DFT results

HSE06 run on tetragonal Pb4MgSeS4 (I4/m, #87) (remark: doubtful: it includes the strain energy of another functional's geometry) finished: ΔH_mix relative to Pb4MgS5 (I4) and Pb4MgSe5 (I4) = 5.608 meV/atom